Calculated properties

[r2SCAN shifted to the HSE06 gap] K2Li2HfS4 (space group C2/m): refractive index at 589 nm (along c) = 2.23, refractive index at 589 nm (perpendicular to the bc plane) = 2.34, refractive index at 589 nm (along b) = 2.43